Computed values

Compound	Space group	Case	Theory	Remark	Calculated smallest direct gap [eV]	experimental value
monoclinic ScYAl$_{2}$N$_{4}$	Pm	on the lattice of ScInAl2N4	r2SCAN+rVV10	-	3.121	-
orthorhombic PbSe	Cmcm	-	HSE06@PBE	doubtful: the k-points may have missed a band edge, or a crossing of bands	1.199	PbSe (rocksalt, Fm-3m): smallest direct gap 0.29 eV (300 K)